First-principles data

ωB97M-V/SMD//B3LYP-D4 predicts that the transition state in the aqueous oxidation of the Si-H bond of Si(SiH3)3-H (a cluster model of silicon) by H2O2 with HCl (3 further explicit waters, etchant at 1 mol/L, its parts already together, one-step oxidation; at this point: Si-O forms, H-O forms, Si-H breaks, O-O breaks and H transfer) (remark: probably too high, as this functional overestimates saddles with a long O-O bond) has a Si-H Wiberg bond order (bond to the leaving group) of 0.68, an intrinsic atomic orbital charge on the central Si of 0.05 e, an intrinsic atomic orbital charge on the leaving H of -0.01 e and a Si-O Wiberg bond order (forming bond) of 0.11.